Within r2SCAN+rVV10, a surface Al atom (bonded to 6 Ni and 4 Al, and to C of the adsorbate; 0.1 Å above the adsorbate-free surface's top heavy atom; one of 2 alike) beside intact adsorbed thiophene on bare NiAl(110) (coverage 1.08 per nm²) is found to have a shortest bond length Al-Ni of 2.44 Å, a longest bond length Al-Ni of 2.72 Å, a shortest bond length Al-Al of 2.92 Å, a longest bond length Al-Al of 2.96 Å and a bond length Al-C (to the adsorbate) of 2.05 Å.